DFT results

amorphous InGaZnO4 (cooled at 270 K/ps), O atom (bonded to 3 In and 1 Ga at 1.87 to 2.32 Å), defect-free, quenched sample 8 | HSE06 on r²SCAN geometries (remark: such values missed their lab check; a learned potential made the glass) | quadrupole coupling C_Q of ¹⁷O -2.81 MHz